DFT results

formula; space group; system; functional; remark; result
intermetallic VCu; Cmmm; on the lattice of VIr; HSE06 hybrid DFT; -; "DOS near EF (about ±0.2 eV) 0.700 states/eV per atom; average electron speed at the Fermi level 2.781 10⁵ m/s"
BaIrPdO6; P312; -1.6% biaxial strain in the (0001) plane; DFT (PBEsol); doubtful: two programs disagree under PBEsol; DOS near EF (about ±0.2 eV) 0.407 states/eV per atom
Al5N3P2; R3m; -; r2SCAN meta-GGA; -; DOS near EF (about ±0.2 eV) 0.052 states/eV per atom
intermetallic Ti6HfAl; P-6m2; -; DFT (PBEsol); -; DOS near EF (about ±0.2 eV) 0.902 states/eV per atom